DFT results

* TaMo (P4mm), (110) face, film thickness 9.0 Å: DFT-PBEsol DOS near EF (about ±0.2 eV) 0.862 states/eV per atom
* Zr6RuSe2 (P-62m): PET-OMat-S (machine-learned potential) C44 61.67 GPa, Γ-point frequency of the computational cell's topmost phonon branch 226.9 1/cm, polycrystalline Poisson's ratio ν (Hill average) 0.300, longitudinal wave speed cL in a polycrystal 4.985 km/s, isotropic aggregate VS 2.664 km/s, Debye temperature from elastic wave velocities 326.2 K
* Cs2LuAgF6 (Fm-3m), (110) face, film thickness 12.9 Å: SevenNet-0 (machine-learned potential) E_surf 0.26 J/m^2
* Mo3InS3 (P63/m), (0001) face, film thickness 8.8 Å: r²SCAN+SOC vacuum work function 4.56 eV